Calculated properties

Q: What does optB88-vdW give for the point defect Pb_Bi in Pd6ZnBi [P4/mmm] (substitution level 1/4) (remark: doubtful: it includes the strain energy of another functional's geometry)?
A: The substitution energy is -0.06 eV.

Task: estimate the r2SCAN+SOC result for the point defect Hf_Nb (next to 4 Mo and 4 Rh) in Nb4Mo3Rh [Pmmm] (substitution level 1/16) (remark: doubtful: it includes the strain energy of another functional's geometry).
Answer: substitution energy -0.52 eV

Task: estimate the HSE result for the point defect Fe_V in VPt2S6 [P-3m1] (substitution level 1/4) (remark: doubtful: it includes the strain energy of another functional's geometry).
Answer: substitution energy 2.12 eV

Q: What does vdW-DF3-opt1 give for the point defect Pt_Si in ThSi2-type yttrium disilicide (substitution level 1/20) (remark: doubtful: it includes the strain energy of another functional's geometry)?
A: The substitution energy is -2.89 eV.

Task: estimate the GGA-PBEsol result for a vanadium substitutional on Mn in TiNbMnRu [P4mm] (substitution level 1/8).
Answer: substitution energy 0.55 eV

Task: estimate the r2SCAN+rVV10 result for the point defect Zn_Ag (13-fold site) in Ag2Cu3 [P4/nmm] (substitution level 1/16).
Answer: substitution energy -0.26 eV

Q: What does HSE give for Cd substituting for Al (site 6 of 10) in AgAl5 [P3m1] (1 in 40)?
A: The substitution energy is 0.66 eV.

Task: estimate the HSE result for Ir substituting for Rh (site 2 of 2) in La8Rh5Ag [I-4] (1 in 10) (remark: doubtful: it includes the strain energy of another functional's geometry).
Answer: substitution energy 0.13 eV